Calculated properties

compound	case	functional	integrated spin magnetization in the atom's Voronoi volume [electrons]
baddeleyite-type hafnium oxide	substitutional Sc impurity at the Hf site next to a substitutional Si impurity at the Hf site, charge -2, spin 1/2, about C1 symmetry, nucleus: Hf with 7 O at 2.03 to 2.25 Å, 3.44 Å from the atom with the most spin	DD-PBE0 on HSE06 geometries	0.010